Computed values

With HLE17, we obtain for NdPd2Sn2 [I4/mmm] (uniaxially strained by -3% along [100], zero transverse strain) a magnetization M of 0.87 μB/atom.
Calculations on K5AgO2Se [P4/mmm] with r2SCAN (remark: doubtful) yield a CBM effective mass of 1.15 m_e.
Calculations on Nb2CoCu [I4/mmm] ([110] axis strained uniaxially by +1.5%) with MACE-MPA-0 (machine-learned potential) yield an energy relative to the unstrained structure of 1.221 meV/atom and an axial stress under uniaxial loading (tensile positive) of 1.691 GPa.
With r2SCAN, we obtain for ordered In0.5Al0.5Cl3 [C2] (remark: doubtful: it includes the strain energy of another functional's geometry) a formation energy from the elements of -1.57 eV per atom.
Calculations on Ag2TaNbO6 [R3] with GW (G0W0 from r2SCAN) yield a theoretical band gap of 3.41 eV.
Calculations on Cd2Zn2S3Se [P3m1] with HSE03 yield a theoretical direct band gap of 2.137 eV.
Calculations on Zr3Ni4Ge2Si2 [Immm] (+2% (010) biaxial strain) with r2SCAN-L yield a D(E) averaged from about 0.4 eV below to about 0.4 eV above E_F of 0.423 states/eV per atom.
Calculations on Cu2HgGeS4 [Ama2] with optB88-vdW yield a D(E) averaged from about 0.4 eV below to about 0.4 eV above E_F of 0.349 states/eV per atom.
Calculations on ZnMnAsO [P4/nmm] (up-up-down-down spin configuration) with r2SCAN yield a largest on-site spin moment of 4.055 Bohr magnetons and an E − E(FM start) of 72.42 meV per Mn atom.
Calculations on AgAlO2 [P63/mmc] (+3.6% shear strain between [11-20] and [1-100]) with PBEsol yield a CBM effective mass of 0.49 m_e.
Calculations on Ir3Co [I4/mmm] ([001] axis strained uniaxially by +1%) with PBEsol yield a theoretical band gap of 0.00 eV.
Calculations on In2S [C2/m] with r2SCAN (remark: doubtful) yield a D(E) averaged from about 0.2 eV below to about 0.2 eV above E_F of 0.207 states/eV per atom.
Calculations on Rb3TaSeTe3 [R3m] (on the lattice of K3TaSeTe3) with PBEsol yield an avg. NN distance r_NN of 2.784 Å and an average nearest-neighbor distance at the 5-coordinate Rb site of 3.466 Å.
Calculations on ordered Fe3Sn0.5Si0.5 [P4/mmm] ([110] axis strained uniaxially by +2.4%) with PBEsol yield an atomic volume of 11.9 Å^3/atom.
With r2SCAN, we obtain for BaZnGa2Cd [I-4m2] a formation energy from the elements of -0.39 eV per atom.
Calculations on LaLiCdAs2 [P3m1] with SCAN yield a theoretical band gap of 1.12 eV.
Calculations on NbCoNiAl [P4/nmm] with PBEsol yield a ρ of 7.651 g/cm^3 and an avg. NN distance r_NN of 2.546 Å.
With PBEsol, we obtain for Sc5Bi4S [I4/mmm] an atomic volume of 24.4 Å^3/atom.
With HSE06, we obtain for Sr3Pb3N2Bi2 [P-3m1] (remark: doubtful: the gap is so narrow that the bands may be crossed or inverted) a theoretical direct band gap of 0.101 eV.
Calculations on Al2S3 [C2/c] (on the lattice of Al2Se3) with HSE06 (remark: doubtful: a control may not isolate what it is meant to, or may not be quite as described) yield a theoretical band gap of 2.55 eV. As measured, unstrained Al2S3 (α, P61) has a band gap of 4.1 eV (300 K).
With PBEsol, we obtain for Cs3RbNa2BiAs [P3m1] a formation energy from the elements of -0.35 eV per atom.
Calculations on W6InSn [Pm-3] with r2SCAN yield a formation energy from the elements of 0.39 eV per atom.
Calculations on ordered PtGe0.5Si0.5 [Pmc2_1] with WC yield an atomic volume of 15.8 Å^3/atom.
Calculations on Al2SeS [R3m] with rev-vdW-DF2 yield a hole eff. mass (directional harmonic avg.) of 0.497 m_e, a G_H of 19.31 GPa, a Young's modulus E in the Hill approximation of 48.33 GPa, an elastic constant C11 of 100.8 GPa and an elastic constant C12 of 26.78 GPa.